SrRuSi2 [P2_1/m], (010) surface plane, 8.1 Å film by HSE06 => work function 3.34 eV
AlB2-type YB2, substitutional Ba impurity at the Y site (Ba_Y), 1 in 8 by WC => density of states within about 0.4 eV of the Fermi level 0.427 states/eV per atom
KCu4S3 [P4/mmm], neutral K vacancy defect (v_K), 32-atom cell by PBEsol => mean outward shift of the defect site's first shell of neighbours -0.003 Å, largest shift of a host atom 0.046 Å
Ag8Al [I4/mmm], (100) surface plane, 17.1 Å film by AM05 => work function 3.93 eV
BaInGe [P3m1], neutral interstitial C atom (C_i), 27-atom cell by PBEsol => density of states within about 0.4 eV of the Fermi level 0.417 states/eV per atom
Ti4Nb3 [P2_1/m], neutral Ti vacancy defect (v_Ti) (site 2 of 4), 28-atom cell by r2SCAN+D3(BJ)-ATM => density of states within about 0.4 eV of the Fermi level 1.293 states/eV per atom
W3Si5C8 [Pm] by HSE06 (remark: doubtful: the cell's symmetry or starting geometry may have kept it from a lower structure) => density of states within about 0.4 eV of the Fermi level 0.242 states/eV per atom
In3GaSb3As [Pm] by PET-MAD-S 1.6 (machine-learned potential) => shear modulus (Hill average) 16.55 GPa, Young's modulus (Hill average) 43.66 GPa, highest zone-centre vibration of the computed cell 218.2 cm⁻¹, energy of mixing from In3GaAs4 and In3GaSb4 in the Amm2 structure 11.61 meV/atom, Poisson's ratio (Hill average) 0.319, Vickers hardness (empirical estimate) 2.499 GPa
La2Pt3PdSn2 [P3m1] by PBEsol => density of states within about 0.2 eV of the Fermi level 0.551 states/eV per atom
Heusler alloy TiRu2Ge, (110) surface plane, 10.6 Å film by r2SCAN+SOC => density of states within about 0.2 eV of the Fermi level 0.426 states/eV per atom
TlTaSe3 [Pnma], (001) surface, 14.7 Å film by HSE06 => ionization potential 5.49 eV
Ag5Cu4 [Fmm2] by r²SCAN => volume 14.8 Å³/atom